DFT results

Within DFT-PBEsol, a neutral Pt-on-Ge antisite (next to 3 Pd and 6 Pt) in PdPtGe in P31m (27-atom cell) is found to have a DOS near E_F (about ±0.4 eV) of 0.473 states/eV per atom. Within optPBE-vdW, Mn5Ge in #65 (remark: doubtful: it includes the strain energy of another functional's geometry) is found to have a formation energy from the elements of -0.04 eV atom⁻¹. Within DFT-r2SCAN, BaPtBi in #187 is found to have a DOS near E_F (about ±0.4 eV) of 0.641 states/eV per atom. Substitutional Au on the Ag site (Au_Ag) (site 6 of 6) in Ag2Cu in #156 (1 in 24) was studied in GAM (remark: doubtful: it includes the strain energy of another functional's geometry), where its substitution energy equals -0.21 eV.